Ag2Zn9Zr [R-3m] by r2SCAN -> ΔEf -0.10 eV atom⁻¹
K3Np2TiS6 [C2/m] by r2SCAN -> NV (300 K) 3.7e+19 per cm³, spacing between the uppermost valence band and the next one of like spin 0.08 eV, E_VBM − E_VBM(opposite spin) 2.00 eV
Ag2Ba3Pt [P2/m] by r2SCAN -> Vzz(Ag) -6.69 ×10²¹ V/m², asymmetry parameter η of the Ag EFG tensor 0.52
Cl3O7Pr3Si2 [P21] by r2SCAN -> nearest-neighbour Si–O distance 1.60 Å, nearest-neighbour Pr–O distance 2.34 Å, nearest-neighbour Pr–Cl distance 2.85 Å
pakhomovskyite (Co3(PO4)2·8H2O) by r2SCAN+U+rVV10 -> μ_0M_s 0.12 T
Al8EuFe4 [I4/mmm] by r2SCAN -> atomic volume 14.9 Å³ per atom
BaGa2MgSi [Imm2] by r2SCAN -> perceptual lightness L* 77, a* value 1, CIE 1976 b* coordinate -6, C* (CIELAB color) 6
As4Cu2GeSn [I-4] by r2SCAN -> intraband plasma frequency 3.97 eV, Fermi velocity vF (rms) 4.88 ×10⁵ m/s, bulk resistivity × electron mean free path 17.6 ×10⁻¹⁶ Ω m², minimum plasma frequency 3.91 eV, ħω_p (max) 4.09 eV, product of resistivity and electron mean free path along the most favourable axis 17.3 ×10⁻¹⁶ Ω m²